Calculated properties

We ran RPBE on a two-dimensional crystal of molybdenum selenide MoSe₂ (+1% biaxial strain in its plane) and found that its ionization potential (IP) is 5.28 eV.